First-principles data

| Formula | Symmetry | Case | Method | Mean atomic volume [Å^3/atom] |
|---|---|---|---|---|
| monoclinic Zn2HgMgTeSe3 | Cm, #8 | under biaxial strain of +1.5% in the (001) plane | r²SCAN | 26.9 |